Calculated properties

Task: estimate the r2SCAN+rVV10 result for a neutral N atom on Si's site in 4H-SiC(11-20) covered with H (1.07 nm² surface cell) (remark: includes a rearrangement of the surface; the dopant has lost some of that site's bonds).
Answer: ⟨d(N–host)⟩ for the bonds of N in the top atomic layer 1.50 Å, bond length averaged over all bonds from a second-atomic-layer N atom to the host lattice 1.54 Å, ⟨d(N–host)⟩ for N in atomic layer 3 1.57 Å and mean N–host nearest-neighbor distance in the fourth atomic layer 1.58 Å

Task: estimate the PBEsol on HSE06 geometries result for Ir_{i} in α-Al2O3 (charge -2, spin 1/2, about C1 symmetry, nucleus: Al with 6 O at 1.84 to 1.99 Å, 4.37 Å from the atom with the most spin) (remark: a lower, rearranged state exists).
Answer: ²⁷Al CQ -4.58 MHz and N↑ − N↓ in the atom's Voronoi cell 0.013 electrons

Q: What does optB88-vdW//rev-vdW-DF2 give for SiH3CH3* dissociation to SiH2CH3* + H* on the Ru/Si termination of CsCl-type RuSi(110), Si-precovered at 14.4 nm⁻² (surface cell area 0.97 nm²) (remark: not checked against measurements; the surface itself rearranges)?
A: The reaction energy relative to isolated adsorbed species, without coadsorbate interactions is -0.53 eV.

Q: What does PBEsol give for AgScP2S6 (monolayer, CuInP2S6-type) (relaxed from a polar start, dipole pointing up) (remark: not checked against measurements; it has no polar well)?
A: The a is 6.103 Å, the thickness between the outermost atomic planes is 3.34 Å and the voltage of the top-side vacuum with respect to the bottom-side vacuum is 0.000 V.

Q: What does DLPNO-CCSD(T)/CBS//B3LYP-D4 plus ωB97M-V/SMD solvation give for H3O⁺-assisted hydrolysis of Si(OSiH3)F2–OSiH3 (a cluster mimicking SiO2) at the Si–O bond in water (2 additional explicit water molecules, 1 M etchant, associative mechanism) (remark: this method missed its lab check; probably too high, as the hydronium must stay beside the bond)?
A: The free energy of the third transition state (Si-O bond breaking with hydrogen transfer) with respect to the isolated reactants at 25 °C is 91.8 kJ mol⁻¹ and the ΔGPC relative to isolated reactants (T = 25 °C) is 53.9 kJ mol⁻¹.

Task: estimate the PBEsol on rescaled r2SCAN geometries result for P_{i} in Ni2Si in Pnma (most stable site, P takes a site of Si and pushes that atom out, P next to 9 Ni, host Ni/Si displaced off the lattice sites, P taken from P2 gas) (remark: not checked against measurements; the lowest interstitial has a host atom off its site, which may take a high barrier to reach; in the undisturbed crystal it would dissolve less, bind to vacancies more strongly and perhaps move faster).
Answer: heat of solution without zero-point correction 1.97 eV and dissolution energy with r2SCAN zero-point correction 2.02 eV

Q: What does HSE06 give for B_Si + H near the SiO2/Si(001) interface (located in Si, interface 1 at a distance of 0.6 Å) (remark: one site in one model; not checked against measurements)?
A: The binding energy of H relative to a free H atom (positive if bound), charge state +1 before and after binding is 2.03 eV, the binding energy of H relative to a free H atom (positive if bound), charge state 0 before and after binding is 3.22 eV, the binding energy of H relative to a free H atom (positive if bound), charge state -1 before and after binding is 0.60 eV, the hydrogen binding energy referenced to the free atom for a Fermi level at the silicon valence band edge (positive when bound) is 3.22 eV, the E_bind (isolated H atom reference, EF = EV + Eg/2 of Si, > 0 if bound) is 3.22 eV and the BE relative to gas-phase atomic H (EC − EF = 0 in Si, positive = favorable binding) is 2.73 eV.

Task: estimate the r2SCAN+rVV10 result for AlN(0001), with OH on three in four of the top Al atoms and H2O on the rest, after adsorbing 1.0 HCl per nm² (1.00 nm² cell) (remark: a rebuilt layer, which a real surface needn't reach; the polar slab has an unscreened field; the starting surface has a lower form).
Answer: mean net atomic charge (Bader) of added H with 1 N neighbours 0.32 e and average H-N distance for added H with 1 bonded N neighbors 1.015 Å

Task: estimate the PBEsol ΔSCF on r2SCAN geometries result for a Si atom (bonded to 3 O at 1.66 to 1.74 Å and 1 Ti at 2.78 Å; 1.2 Å from the defect's centre; 2.6 Å into the amorphous SiO2 from the electrode's outer plane) at an O vacancy (1.9 Å into the amorphous SiO2 from the electrode's outer plane) in a stack of amorphous SiO2 between TiN(001) electrodes with 1.7 more O per nm² (remark: atoms' shifts narrowly missed their lab check; one small model of the interface; the shift's zero is unsure by a few tenths of an eV; the frozen core made Si's shifts 12% too large in test molecules).
Answer: Si 2p XPS peak shift toward higher binding energy relative to the mean line of defect-free a-SiO2 at 3–5.5 Å from the metal -1.97 eV, Si 2p binding energy shift due to initial-state effects, taking as reference the mean line 3 to 5.5 Å from the metal in the defect-free amorphous SiO2 layer -0.98 eV and final-state component of the Si 2p CLS vs. the mean line in defect-free a-SiO2 at 3–5.5 Å from the metal -0.99 eV

Task: estimate the optB88-vdW//rev-vdW-DF2 result for the reaction Mo(PF3)3* → Mo(PF3)2* + PF3* on Si-terminated Mo5Si3(110) (remark: this method puts whole depositions too far uphill).
Answer: reaction energy relative to isolated adsorbed species, without coadsorbate interactions 0.17 eV

Q: What does r2SCAN on HSE06 geometries give for the La_{Hf}–Si_{Hf} center in monoclinic HfO2 in P21/c (charge 0, spin 1/2, about C1 symmetry, nucleus: Hf with 7 O at 2.04 to 2.23 Å, 2.17 Å from the atom with the most spin) (remark: a lower, rearranged state exists; the isotropic part lacks core polarization)?
A: The ¹⁷⁷Hf Fermi contact hyperfine interaction is -10.3 MHz and the axial part (A∥ − A_iso)/2 of the ¹⁷⁷Hf hyperfine tensor is -0.52 MHz.

Task: estimate the CCSD(T)//ωB97X-D3(BJ) result for gaseous PCl2(NHtBu) (name: (tert-butylamino)dichlorophosphine) (remark: not checked against measurements; the ion is at best metastable).
Answer: AIE 8.62 eV

Q: What does r2SCAN on r2SCAN+rVV10 geometries give for a Ru atom (bonded to 7 C, and to N and Si of the surface) of intact adsorbed RuCp2 on bare β-Si3N4(0001) (coverage 0.67 per nm²) (remark: the surface is metastable, as it has a lower form; partly dissociated, with a bond stretched by over 18%; less sure, as electrons probably drifted into a level that the hole pulls down)?
A: The QTAIM charge of Ru in the presence of the core hole, including the hole's charge is 0.11 e and the screening electrons gained by the adsorbate with the core hole (Bader count, which overstates charge transfer) is 0.56.

Task: estimate the LC-ωPBE-D3(BJ)/SMD//B3LYP-D4 result for H3O⁺-assisted hydrolytic cleavage of the Ge–O linkage of Ge(OH)3-OSiH3 (a molecular model of SiGe oxide) in water (1 extra explicit H2O, etchant concentration 1 mol/L, stepwise via adduct) (remark: this method missed its lab check; in ωB97M-V/SMD it lies below a neighboring minimum, so is no barrier from that side; with so few waters the separated reactants lie too high, so the etchant seems too reactive).
Answer: activation free energy ΔG‡ from the isolated reactants to TS1 at 25 °C (H transfer with formation of the Ge-O bond) 55.3 kJ mol⁻¹ and Gibbs energy ΔG of transition state 2 (transfer of hydrogen) relative to the infinitely separated reactants at 25 °C 52.6 kJ mol⁻¹

Q: What does PBEsol give for Al at the coincidence interface of Cu(111) with O-terminated α-Al2O3(0001) (one solute atom per 0.72 nm², matched at 13:4 surface cells, rotated by 13.9°, Al2O3 strained by -4.2% and -4.2%) (remark: the same calculation in r2SCAN missed its lab check; an idealized interface, with no sites tried inside the Al2O3; a lower, rearranged form isn't counted; the fracture surfaces are metastable; the conductor would break within itself first; the bare oxygen-rich face may have a lower form)?
A: The solute-induced change in the work of separation per solute atom in the Rice-Wang model, solute on the Cu side after fracture (negative = embrittling) is 3.44 eV.

Task: estimate the r2SCAN result for an O atom (bonded to 2 Ga and 2 Zn; 2.94 Å from the defect) at an O vacancy holding one H (charge +1; as H on metal; the missing O was bonded to 1 Ga and 2 Zn; nearest metals Zn at 1.7 Å, Zn at 2.0 Å, Ga at 2.9 Å, Ga at 3.0 Å and Ga at 3.4 Å) in amorphous gallium zinc oxide with an atomic Ga:Zn ratio of 1:1 (remark: such values missed their lab check; a learned potential made the glass).
Answer: NQCC C_Q for ¹⁷O 3.32 MHz and ηQ 0.42